Computed values

NaCaCoF6 (C2) / r2SCAN+U / average volume of sodium atoms by Bader partitioning: 8.0 Å³ / average volume of calcium atoms by Bader partitioning: 12.2 Å³ / average volume of cobalt atoms by Bader partitioning: 7.2 Å³ / average volume of fluorine atoms by Bader partitioning: 15.7 Å³